DFT results

| crystal | symmetry | system | method | remark | result |
|---|---|---|---|---|---|
| Si–O bond cleavage in the silicon oxynitride cluster model Si(NH2)2(OH)-OSiH3 by H3PO4 in aqueous solution | - | microsolvated by 3 extra waters, 1 mol/L etchant, associative route | ωB97M-V/C-PCM//B3LYP-D4 | this method missed its lab check; probably overstates the barrier, as another protonated group would leave first; a lower path may exist | maximum Gibbs energy rise from the reactants or any minimum to a later transition state at 25 °C 69.1 kJ/mol; common logarithm of the transition-state theory (TST) rate per bond per second in 1 molar etchant at 25 °C 0.7 |
| isolated neutral Zn–Hf diatomic system | - | lowest state found, impact parameter b = 0, vs. Ecm | scalar-relativistic CCSD(T) | not checked against measurements; lacks spin-orbit coupling, which matters here | r_min(E = 30 eV) 1.377 Å; r_min(E = 100 eV) 1.097 Å |
| surface reaction Mo(N(CH3)2)4(ads) → Mo(CH3NCH2)(N(CH3)2)3(ads) + H(ads) on Mo(110) at a preadsorbed C coverage of 9.1 nm⁻² | - | A = 1.75 nm² | optB88-vdW//rev-vdW-DF2 | the same calculation in rev-vdW-DF2 missed its lab check on clean surfaces' barriers; the surface itself rearranges; the layer rearranges into a lower form than its reference; it may split as it lands; the layer has a lower arrangement that the search missed; counts from the reactant's rearranged layer; may include a further rebuilding of the surface | Ea from the adsorbed reactant 0.89 eV |
| surface reaction HCO(a) → CH(a) + O(a) on the N termination of ε-TaN(10-11) | - | - | r2SCAN+rVV10//rev-vdW-DF2 | the same calculation in rev-vdW-DF2 missed its lab check | Ea from the adsorbed reactant 1.26 eV |
| gaseous WCl6⁻ | - | doublet, anion of: tungsten hexachloride | ωB97X-D3(BJ) | - | zero point energy (ZPE) 0.196 eV; lowest harmonic wavenumber ν̃_min 80 cm^-1; highest ν_harm 394 cm^-1 |
| cubic Al1 Mo3 | Pm-3n, #223 | Si on the Al site | DFT-r2SCAN | not checked against measurements | defect formation energy relative to the lowest-energy Si site at the Mo-rich limit where a native defect becomes spontaneous 0.00 eV; defect formation energy relative to the lowest-energy Si site at the Al-rich limit where a native defect becomes spontaneous 0.00 eV; relative formation energy of Si (most stable site = 0) at chemical potentials midway between the two limits 0.00 eV |
| one Ni atom on free-standing monolayer 1T-TiS2 with two S vacancies, one in each face and as close as they can be | - | - | RPBE on r2SCAN+rVV10 geometries | not checked against measurements; the empty opening is metastable; a trap on the path costs more to leave | through-sheet diffusion barrier from where the atom lands 0.99 eV |
| gas-phase reaction [Sr(OEt)2]2 → 2 Sr(OEt)2 | - | - | a collision-limit estimate on ωB97M-V//PBE0-D3(BJ) | not checked against measurements | log₁₀ of the upper-bound high-pressure-limit rate coefficient in s⁻¹ at 200 °C -6.5; log₁₀ of the upper-bound high-pressure-limit rate coefficient in s⁻¹ at 300 °C -1.7; log₁₀ of the upper-bound high-pressure-limit rate coefficient in s⁻¹ at 400 °C 1.6 |
| monoclinic MoP4 (molybdenum tetraphosphide) | C2/c, #15 | r2SCAN cell and atomic positions, with b > c > a | HSE06 + Boltzmann transport with a constant mean free path | the same calculation in r2SCAN missed its lab check; its Fermi surface is small, so slight doping could change this greatly; this method found a gap on its coarse mesh, which may be false; a component's sign depends on the scattering that is assumed | orientation-averaged normal Hall coefficient at 295 K (low field, negative for n-type conduction) -751 ×10⁻¹⁰ m³/C |
| gas-phase ion-pair formation e⁻ + SnF4(SMe2) → SnF3(SMe2)⁺ + F⁻ + e⁻ | - | - | r2SCAN-D4//ωB97X-D3(BJ) | not checked against measurements | thermodynamic threshold (T = 0 K) 8.83 eV |
| the Σ83 (119)[1-10] symmetric tilt grain boundary in fcc Al | - | - | PBEsol + Landauer transport | the same calculation in r2SCAN missed its lab check | specific resistance 0.266 fΩ m²; ⟨R⟩, average electron reflection probability 29.0 %; Landauer conductance per unit cross-sectional area 1.091 ×10¹⁵ S/m² |
| gas-phase reaction BH2F → BH + HF | - | - | r2SCAN-D4//PBE0-D3(BJ) | not checked against measurements; the program warned about an electronic state | reaction enthalpy ΔHr at T = 298 K 512.0 kJ/mol |
| H at an interstitial site in amorphous In-Zn oxide (In:Zn = 2:1 at. ratio) | - | model 5 (168 atoms/cell) | DD-PBE0 + transition-state theory with r2SCAN prefactors | a learned potential made the glass; the activation energy is too high, to judge by measurements | activation energy Ea for diffusion of the defect with charge +1 between 100 and 400 °C 1.35 eV; base-10 logarithm of the diffusivity prefactor D0 in cm²/s in the +1 charge state, 100–400 °C -1.1 |
| N at the coincidence interface of Mo(110) with N-terminated WC-type TaN(0001) | - | one solute atom per 1.05 nm², matched at 15:14 surface cells, rotated by 0.4°, TaN strained by 1.4% and -0.7% | RPBE | not checked against measurements; an idealized interface, with no sites tried inside the TaN | minimum segregation energy over all sites, relative to an interstitial site in bulk Mo (negative if bound) -1.91 eV |
| an O vacancy in amorphous In-Ga-Zn oxide (In:Ga:Zn = 2:3:1) | - | 174-atom sample no. 2 | DD-PBE0 + transition-state theory with r2SCAN prefactors | a learned potential made the glass; not checked against measurements; the highest saddle's energy is only estimated; corrected for the glass's own relaxation | log10 of the defect diffusion coefficient in cm²/s for charge state +2 at 100 °C -27.3; log10 of the defect diffusion coefficient in cm²/s for charge state +2 at 200 °C -21.9; log10 of the defect diffusion coefficient in cm²/s for charge state +2 at 300 °C -18.3; log10 of the defect diffusion coefficient in cm²/s for charge state +2 at 400 °C -15.9 |
| H2 adsorbed on the Ru(10-15) surface with 2.4 preadsorbed Cp ligands per nm² | - | A = 1.69 nm² | r2SCAN+rVV10//rev-vdW-DF2 | the same calculation in rev-vdW-DF2 missed its lab check on clean surfaces; it may split as it lands; the search may have missed a lower arrangement of the layer; the clean surface's cell may differ in width | weakening of adsorption relative to the clean surface (positive if weaker) 0.06 eV |